First-principles data

Task: estimate the LAK on r²SCAN geometries result for an O atom (of a hydroxyl; neighbours Zn at 1.97 Å (which has 4 O), Ga at 2.18 Å (5 O), In at 2.26 Å (6 O); H at 1.009 Å; 1.01 Å from the defect) at interstitial H (charge -1; as a hydroxyl; nearest metals Ga at 2.4 Å, Zn at 2.5 Å, Zn at 2.5 Å, In at 2.5 Å and Zn at 2.6 Å) in amorphous InGaZnO_x (In/Ga/Zn molar ratio 2/1/3) (remark: such values missed their lab check; a learned potential made the glass; it may ionize in a larger cell; metals trap two of the electrons, and in HSE06 such forms are almost never as stable as charge +1; includes a lasting rearrangement of the glass).
Answer: ¹⁷O QCC (C_Q) -3.98 MHz and EFG asymmetry parameter η 0.48

Q: What does r²SCAN+rVV10 give for polar orthorhombic (Pca21) HfO2 with Sc on 6.25% of the cation sites and compensating vacancies on 1.56% of the O sites ((111) film at +3% biaxial strain, one quasi-random Hf30Sc2O63 cell, single domain, axis 1 the long one and 3 along the polarization as counted from fluorite) (remark: not checked against measurements; functionals disagree widely)?
A: The piezoelectric coefficient e33 is -1.87 C/m2.

Q: What does r²SCAN-D4//PBE0-D3(BJ) give for the gas-phase reaction WOF4 + NH3 → WOF3(NH2) + HF (remark: not checked against measurements)?
A: The reaction enthalpy ΔHr at T = 298 K is 63.3 kJ/mol.

Q: What does rev-vdW-DF2 give for CH3CH(CH3)CH2CH(CH3)CH3/Ru(0001)?
A: The ZPE change on adsorption is -0.08 eV, the total net Bader charge summed over the adsorbate atoms is 0.00 e, the ΔΦ (after minus before adsorption) at one adsorbate per 1.02 nm² is -0.82 eV and the maximum harmonic vibrational wavenumber of the adsorbate is 3043 1/cm.